First-principles data

compound  space group  method  states at the Fermi level [per eV per atom]
Sc4Ru2RhGa  R-3m  r2SCAN meta-GGA  0.61